Simulation summary

## CaBi6O4(AsO4)4 (P-1)
r²SCAN results
average Ca Bader charge: 1.66 e
average Bi Bader charge: 2.03 e
average As Bader charge: 2.81 e
average O Bader charge: -1.25 e

## IrAl6Ge2 (P-62m)
r²SCAN results
average Ir Bader charge: -5.15 e
average Al Bader charge: 1.62 e
average Ge Bader charge: -2.29 e

## Mg2Ir2Zn (Immm)
r²SCAN results
average Mg Bader charge: 1.61 e
average Ir Bader charge: -1.72 e
average Zn Bader charge: 0.22 e

## BaCaRh2Ge2 (P4mm)
r2SCAN+rVV10 results
average Ba Bader charge: 1.06 e
average Ca Bader charge: 1.28 e
average Rh Bader charge: -0.65 e
average Ge Bader charge: -0.52 e

## Tutton salt Cs2Mg(SeO4)2·6H2O
r²SCAN results
average Cs Bader charge: 0.91 e
average Mg Bader charge: 1.78 e
average H Bader charge: 0.64 e
average Se Bader charge: 2.95 e
average O Bader charge: -1.22 e

## FeCo3Ir4 (I4/mmm)
r²SCAN results
average Fe Bader charge: 0.78 e
average Co Bader charge: 0.46 e
average Ir Bader charge: -0.54 e

## Cu15Al4Si (P4/mmm)
r²SCAN results
average Cu Bader charge: -0.43 e
average Al Bader charge: 1.61 e
average Si Bader charge: 0.01 e

## Y4Ga2Te (I-42d)
r²SCAN results
average Y Bader charge: 1.51 e
average Ga Bader charge: -2.21 e
average Te Bader charge: -1.62 e